At the GFN1-xTB (tight binding) level, zinc-blende Si0.5Ge0.5 shows a Voigt–Reuss–Hill shear modulus of 39.11 GPa, a modulus of elasticity (Hill average) of 100.2 GPa and a total energy with respect to the R-3m structure of 3.89 meV/atom.

According to HSE06@PBE, Zn4SeTe3 in P-4m2 has a calculated band gap of 2.05 eV.

At the DFT (PBE) level, ScMg3 in Pm-3m (on the lattice of ScIn3) (remark: doubtful) shows an average band velocity magnitude at EF of 4.290 10⁵ m/s.

According to DFT (LDA), In3Al3PAs5 in No. 156 ((0001) in-plane biaxial strain of -1.5%) has a hole effective mass (harmonic mean over directions) of 0.140 m_0, an E_strained − E_unstrained of 5.133 meV/atom and a direction-averaged in-plane stress σip (positive for tension) of -2.251 GPa.

According to DFT (LDA), Nb4SiCN2 in No. 12 ((001) in-plane biaxial strain of +3%) has an electronic density of states near the Fermi level (within about 0.2 eV) of 0.399 states/eV per atom, an E_strained − E_unstrained of 27.25 meV/atom and a direction-averaged in-plane stress σip (positive for tension) of 10.57 GPa.

According to DFT (PBE), KSrVO4 in Pnma (-1.5% biaxial strain in the (100) plane) has a hole effective mass (harmonic mean over directions) of 2.179 m_0, an E_strained − E_unstrained of 2.994 meV/atom and a direction-averaged in-plane stress σip (positive for tension) of -1.765 GPa.

According to revPBE, CaCrO4 in No. 141 ((001) in-plane biaxial strain of +0.75%) (remark: doubtful) has a hole effective mass (harmonic mean over directions) of 5.601 m_0.

At the revPBE level, KCl shows a calculated direct gap Eg,dir of 5.125 eV. In experiments on it, the band gap is 8.7 eV.

At the DFT (LDA) level, RuCo4Si10 in No. 166 (uniaxial ε_[0001] = +3%, ε⊥ = 0) shows an electronic density of states near the Fermi level (within about 0.4 eV) of 0.383 states/eV per atom.

At the DFT (PBE) level, HfN in No. 225 (fixed InN cell) shows a B0 of 168 GPa. In experiments on unstrained HfN (rock salt, Fm-3m), the bulk modulus is 306 GPa (from single-crystal elastic constants).

At the rev-vdW-DF2 level, Ge8S3Se4Te in Pm shows a hole effective mass (harmonic mean over directions) of 0.460 m_0.

According to DFT (LDA), Ga3AlO6 in Cm has a volume of 10.0 Å³ per atom.